Calculations on a free-standing (101) film of 6 cation layers cut from tetragonal (P42/nmc) HfO2 (indexed on a 3.6 × 3.6 × 5.2 Å cell, with 2 H2O taken up on each face, doped with 1 Al for Hf and 1 interstitial H per 45 Å² cell, dopants in the outermost cation layer at the face with the lower vacuum level before doping) with r2SCAN+rVV10 (remark: not checked against measurements; the doped film is only metastable; sensitive to the arrangement of H; the k-mesh can miss a band edge) yield an ionisation energy at the face with the higher vacuum level before doping of 6.88 eV, an E_vac − E_VBM at the face with the lower vacuum level before doping of 6.54 eV, a χ, face with the higher vacuum level pre-doping of 1.97 eV, an EA of the face with the lower vacuum level before doping of 1.63 eV and a calculated band gap E_g (counting any surface states) of 4.91 eV. Calculations on a single Pd adatom on Au(100) with transition-state theory on RPBE with r2SCAN+rVV10's prefactor (remark: the same calculation in r2SCAN+rVV10 missed its lab check on barriers) yield an adatom hop rate per path along the easy diffusion direction at 25 °C of 0.18 s⁻¹, an adatom hop rate per path along the easy diffusion direction at 100 °C of 83 s⁻¹, an adatom hop rate per path along the easy diffusion direction at 250 °C of 89000 s⁻¹ and an adatom hop rate per path along the easy diffusion direction at 400 °C of 4.3e+06 s⁻¹. Calculations on Zr-site co-substituted BaZrO3 perovskite (1 Ga + 1 Ta, 8-f.u. cell) (lowest arrangement found, stress-free, space group P4/m, pseudocubic axes a ≤ b ≤ c) with r2SCAN+rVV10 (remark: this method missed its lab check; its symmetry isn't settled) yield an a-axis soft-mode frequency of 121 cm⁻¹, a soft-mode frequency ω_s in the b direction of 118 cm⁻¹, a soft-mode wavenumber along c of 118 cm⁻¹, a ratio of the soft-mode dielectric strength to the ionic permittivity along a of 0.53, a soft-mode fraction of the ionic dielectric tensor component ε_ion,bb of 0.28 and a ratio of the soft-mode dielectric strength to the ionic permittivity along c of 0.28. With r2SCAN+rVV10, we obtain for one N2 molecule in Nb2O5 (amorphous) (at one cell's lowest site, centred 2.4 Å from the nearest atom of the undisturbed glass, closest contact N to O 2.61 Å, at rest) (remark: a learned potential made the glass) an atoms-in-molecules (AIM) net molecular charge of -0.04 e, a bond length of the molecule of 1.112 Å, a max. glass-atom displacement of 0.31 Å and an energy cost of deforming the glass of 0.14 eV. With rev-vdW-DF2, we obtain for atomic H adsorbed on Si-terminated IrSi(011) (axes b < a < c) precovered with 8.3 I per nm² (1.57 nm² cell) a Bader net charge Q_ads of -0.05 e, a work-function difference between the surface with and without the adsorbate of -0.02 eV and a maximum harmonic vibrational wavenumber of the adsorbate of 2126 cm⁻¹. Calculations on the gas-phase ligand exchange Ni(CH2CHCH2)2 + SiH3N(CH3)2 → Ni(CH2CHCH2)(N(CH3)2) + SiH3CH2CHCH2 with transition-state theory with Eckart tunneling on r2SCAN-D4//ωB97X-D3(BJ) (ωB97X-V for some structures) (remark: not checked against measurements; another path may be far faster) yield a log₁₀[k_∞(100 °C)/(cm³ molec⁻¹ s⁻¹)] of -33.5, a log₁₀[k_∞(200 °C)/(cm³ molec⁻¹ s⁻¹)] of -29.9, a log₁₀[k_∞(300 °C)/(cm³ molec⁻¹ s⁻¹)] of -27.5 and a log₁₀[k_∞(400 °C)/(cm³ molec⁻¹ s⁻¹)] of -25.8. Calculations on the removal of one surface atom as GaF3(g) on GaN(10-10), with one F on each top Ga and one H on each top N, after replacing 6.1 N per nm² by 3 F each (0.99 nm² cell) with RPBE//r2SCAN+rVV10 (remark: not checked against measurements; an upper bound) yield an energy cost of removal at the easiest site found, with any ligands abstracted from the surface of 0.71 eV. With ωB97M-V/SMD//B3LYP-D4, we obtain for the first intermediate in the aqueous cleavage of the Si-O bond of SiF3-OSiH3 (a cluster model of SiO2) by F⁻ (2 further explicit waters, etchant at 1 mol/L, associative path; at this point: adduct) a Wiberg bond order between the central Si and the leaving O of 0.67, a net atomic charge of the silicon centre from intrinsic atomic orbitals of 2.05 e and an intrinsic atomic orbital (IAO) charge of the departing oxygen of -1.02 e. Calculations on splitting of chemisorbed SiI2N(CH3)2 into adsorbed SiIN(CH3)2 and an iodine adatom on Si-terminated Mo5Si3(110) with rev-vdW-DF2 (remark: not checked against measurements) yield a ΔE_rxn (species adsorbed separately) of -0.97 eV. Calculations on an O atom (neighbours Ga at 1.85 Å (which has 3 O), Ga at 1.87 Å (4 O), Zn at 1.94 Å (4 O); 2.4 Å from the defect) at an O vacancy with one H 3.2 Å away (charge 0; as H on metal; the missing O was bonded to 2 Ga and 1 Zn; the metals nearest to the vacant site are Ga at 1.6 Å, Zn at 1.7 Å, Zn at 2.6 Å, Ga at 3.1 Å and Ga at 3.2 Å) in Ga-Zn-O in the amorphous phase (Ga:Zn at. ratio 1:1) with r2SCAN (remark: not checked against measurements; a learned potential made the glass; this form is never the stable one in HSE06) yield a ¹⁷O a_iso of -18.4 MHz, an oxygen-17 principal hyperfine parameter A of smallest magnitude of -10.2 MHz, a ¹⁷O hyperfine tensor eigenvalue of second-largest magnitude of -10.7 MHz and a principal value of A(¹⁷O) with the largest magnitude of -34.4 MHz. Calculations on the reaction Al* + 3 F* + Hacac(g) → Al vacancy + AlF2(acac)(g) + HF(g) at a top Al atom (originally bonded to 6 F) on α-AlF3(01-12) at its sixfold site (1.92 nm² cell) with HSE06-D3(BJ)//r2SCAN+rVV10 (remark: r2SCAN+rVV10 missed its lab check on which materials etch) yield a net reaction energy per atom removed of 4.11 eV. Calculations on the reaction Si-O + CH3OH → Si-OCH3 + H-O of one molecule with one Si-O bond in methylated silica glass (SiCOH) with equal numbers of methyl groups and Si atoms (simulation cell Si22C22O33H66) (at one 1.63 Å bond picked for a low transition state, with the attacked Si bonded to 3 O and 1 C, and the leaving O to 2 Si at an angle of 132° to the bond, in the product) with r2SCAN+rVV10 (remark: the glass is a bond-switching model) yield a q_Bader(attacked Si) of 3.14 e, a Bader charge on the leaving O atom of -1.48 e, a partial charge (Bader) on the molecule's O of -1.40 e and a QTAIM charge of the transferred H atom of 0.66 e. With r2SCAN ΔSCF, we obtain for a defect pair of a nitrogen substitutional on oxygen and a titanium substitutional on hafnium in zircon-type hafnium(IV) silicate (charge -1, atom: Ti with 1 N at 1.83 Å and 7 O at 2.08 to 2.49 Å, part of the defect) (remark: such values missed their lab check, which had only other elements) a Ti 2p core-level binding energy shift relative to substitutional Ti on the Hf site in charge state 0 of -1.45 eV, an initial-state term of ΔE_B(Ti 2p) (reference: Ti on the Hf site, defect charge 0) of -1.64 eV and a final-state relaxation contribution to the Ti 2p BE shift (reference: Ti on the Hf sublattice at charge 0) of 0.19 eV. With HISS, we obtain for interstitial oxygen near the interface between amorphous La2O3 and the underlying amorphous SiO2 (4.4 Å into the amorphous La2O3 from interface 1, bonded to 2 La + 1 Si at charge +2, bonded to 2 La + 1 Si at charge -2, Fermi level at the VBM of amorphous La2O3, against O2 molecules) (remark: one site in one model; includes a wider rearrangement of the stack; the defect moves or rebonds away from this site; not converged with the cell's size; its depth differs with its charge; not checked against measurements) a defect formation energy E_f for q = +1 of -1.46 eV. With harmonic transition-state theory on RPBE//rev-vdW-DF2, we obtain for the surface reaction cyclo[CH2CH2CH2CH2CH2](ads) → cyclo[CH2CH2CH2CH2CH](ads) + H(ads) on CoSi2(110) with mixed Co/Si termination a log10 of the reverse rate constant in s⁻¹ at 300 °C, per site at unit coverages of 7.1 and a base-10 logarithm of the reactive sticking coefficient at 300 °C of -15.5. Calculations on Ti on Mo's site next to a vacancy of S in 2H-MoS2 in P63/mmc (2H polytype, at the measured lattice, charge 0, atom: Mo with 5 S at 2.32 to 2.39 Å, 2.5 Å from the defect) with r2SCAN ΔSCF (remark: such values missed their lab check, which had only other elements; the ground state's spin is unsure) yield a Mo 3d XPS chemical shift relative to the defect-free host of -0.48 eV, an initial-state contribution to the Mo 3d core-level shift relative to the perfect crystal of -0.25 eV and a final-state contribution to the Mo 3d core-level shift relative to the perfect crystal of -0.23 eV. Calculations on a Cl atom (in Cl2HHfO; bonded to Hf; accepting an H bond from O; one of 2 alike) of the adsorbed product of the step O-HfCl3* + H2O → O-HfCl2(OH)* + HCl (earlier: HfCl4 binds at O-H and loses Cl as HCl) on hydroxylated m-ZrO2(001) at a bridging OH coverage of 7.5 nm⁻² (coverage 0.93 per nm²) with PBEsol ΔSCF on r2SCAN+rVV10 geometries (remark: not checked against measurements; the product may have lower forms) yield a Cl 2p3/2 core-level shift (CLS) from the line of Cl bound to Hf in gas-phase HfCl4 of -2.87 eV. Calculations on a free-standing (011) film of 8 cation layers cut from polar orthorhombic (Pca21) Hf0.5Zr0.5O2 (polar axis c, Hf and Zr in alternate planes, at +1.5% biaxial strain, bare) with r2SCAN+rVV10 (remark: not checked against measurements; it may have no barrier to the lower form; only metastable) yield an effective coordination number in cation layer 7, counted from the positively polarized surface of 6.1 and an effective coordination number in cation layer 8, counted from the positively polarized surface of 5.2. With rev-vdW-DF2, we obtain for the band of the Si-O stretch of OH bonded to Hf and Si (mixed with the C-C stretch of CH3 bonded to C; one mode per cell) at the reacting site after the step O-H* + Hf(OiPr)4 → O-Hf(OiPr)3* + iPrOH on α-cristobalite SiO2(101) with a single-silanol density of 4.9 nm⁻² (1.6 nm² cell) (remark: the product may have lower forms) a d_avg of the bonds involved in the stretching mode of 1.673 Å. With r2SCAN, we obtain for F trapped at a vacancy of Mo in MoC in P-6m2 (F next to 5 Mo and 4 C, host C displaced off the lattice sites) (remark: rough, from a coarse k-mesh) a relaxation volume of 1.4 Å³. Calculations on a defect pair of a lithium substitutional on aluminum and a zinc substitutional on aluminum in wurtzite aluminium nitride (charge 0, spin 3/2, about Cs symmetry, nucleus: N with 3 Al at 1.89 to 1.92 Å and 1 Li at 2.13 Å, with the most spin, mean of 2 alike) with r2SCAN on HSE06 geometries (remark: in a test radical the isotropic part was over 25% off the all-electron value) yield an a_iso(¹⁴N) of 13.0 MHz and a nitrogen-14 anisotropic hyperfine parameter (A∥ − a)/2 of 10.8 MHz. With HSE06 on r2SCAN geometries, we obtain for an O atom (bonded to 4 In; 3.09 Å from the defect) at an O vacancy (charge +2; the missing O was bonded to 3 In and 1 Zn; nearest metals Zn at 2.2 Å, In at 2.4 Å, In at 2.5 Å, In at 2.6 Å and In at 3.0 Å) in amorphous In-Ga-Zn oxide (In:Ga:Zn = 5:1:3) (remark: such values missed their lab check; a learned potential made the glass) a nuclear quadrupole coupling constant C_Q of ¹⁷O of 1.30 MHz. Calculations on the reaction Ru(CH3)Cp(CO)2* → RuCp(CO)2* + CH3* on Ru(0001) precovered with 10.1 O per nm² (1.59 nm² cell) with harmonic transition-state theory on optB88-vdW//rev-vdW-DF2 (remark: the same calculation in rev-vdW-DF2 missed its lab check on clean surfaces' barriers; may be too fast, as any rise to the separated fragments isn't counted) yield a log10 k_fwd (s⁻¹) at 200 °C of 4.9, a log10 k_fwd (s⁻¹) at 300 °C of 6.6 and a log10 k_fwd (s⁻¹) at 400 °C of 7.8. Calculations on cadmium diffusing by the vacancy mechanism in platinum dialuminide in Fm-3m (on Al's site, paired with a vacancy of Al) with RPBE on r2SCAN geometries (remark: not checked against measurements; activation energies built on it missed their lab check) yield a migration energy for three-dimensional diffusion of 0.87 eV and an E_saddle,max (solute hops) − E_min (solute–vacancy pair) of 0.45 eV.